Calculated properties

Formula  Case  Method  Remark  Result
hydroxylated α-Al2O3(0001) surface with 15.3 bridging OH groups per nm²  surface Al atom (bonded to 6 O; 0.9 Å below the surface's top heavy atom; one of 7 alike)  r2SCAN ΔSCF on r2SCAN+rVV10 geometries  -  core-level Al 2p3/2 binding-energy shift (relative to the substrate's own line) -0.05 eV; initial-state part of the Al 2p3/2 shift (relative to the substrate's own line) -0.28 eV; final-state (screening) part of the Al 2p3/2 shift (relative to the substrate's own line) 0.23 eV
clean AlN(10-10) surface  surface Al atom (bonded to 3 N, and to O of the adsorbate; 0.1 Å below the adsorbate-free surface's top heavy atom) beside intact adsorbed MeOH, θ = 1.08 nm⁻²  HSE06 ΔSCF on r2SCAN+rVV10 geometries  its lab check passed, but had no case like this; at best metastable, as a reacted form is lower  core-level Al 2p3/2 binding-energy shift (relative to the substrate's own line) 0.67 eV
bare RuAl(110)  surface Al atom (bonded to 6 Ru and 4 Al, and to I of the adsorbate; level with the adsorbate-free surface's top heavy atom) beside reacted SiH2I2 (split into SiH (on Ru), H (on Ru), I (on Ru) and I (on Al and Ru)), coverage 1.00 per nm²  PBEsol ΔSCF on r2SCAN+rVV10 geometries  its lab check passed, but had no case like this; other products may be lower  core-level Al 2p3/2 binding-energy shift (relative to the substrate's own line) 0.72 eV
bare NiAl(110)  surface Al atom (bonded to 6 Ni and 2 Al, and to O of the adsorbate; 0.2 Å above the adsorbate-free surface's top heavy atom; one of 2 alike) beside intact adsorbed Ti(OMe)4, coverage 1.08 per nm²  r2SCAN ΔSCF on r2SCAN+rVV10 geometries  its lab check passed, but had no case like this  core-level Al 2p3/2 binding-energy shift (relative to the substrate's own line) 0.45 eV; initial-state part of the Al 2p3/2 shift (relative to the substrate's own line) 0.46 eV; final-state (screening) part of the Al 2p3/2 shift (relative to the substrate's own line) -0.01 eV